Calculated properties

PBE0 predicts that rock-salt lead telluride in Fm-3m, no. 225 has a calculated electronic band gap of 1.90 eV. Experimentally, it has a band gap of 0.29 eV (bulk). DFT-HSE06 gives BaAgO₂ in P4/mmm, no. 123 a DOS near E_F (about ±0.2 eV) of 0.125 states/eV per atom.